We ran r2SCAN meta-GGA on Si on an interstitial site at the Frank sessile partial dislocation of interstitial type in elemental silicon in Fd-3m (Burgers vector 1/3⟨111⟩, line along ⟨110⟩, fault plane (111), core structure: 5/7 ring, with every atom fourfold, one defect per 15.4 Å of line) (remark: this method missed its lab check) and found that its binding energy to the dislocation (positive = attractive) for a mid-gap Fermi level, charge state 0 at the core and +2 in the bulk is 2.80 eV and its defect–dislocation interaction energy at defect charge q = 0, with attraction counted as positive is 2.91 eV.